Calculated properties

When BeP4Si2Zn (space group I-4, No. 82) is calculated with DFT (r2SCAN), the most intense Raman peak is 226 cm⁻¹, the strongest Raman peak area as % of total spectral area is 25, the scattering efficiency of the strongest Raman line is 740 ×10⁻⁹ per cm per sr, the total Raman scattering efficiency is 3000 ×10⁻⁹ per cm per sr and the average high-frequency dielectric constant ε_∞ is 9.13.